| crystal | space group | functional | remark | E − E(Pbcn) [meV per atom] |
|---|---|---|---|---|
| magnesium niobate (MgNb2O6) | C2/m | AM05 | doubtful: it includes the strain energy of another functional's geometry | 56.55 |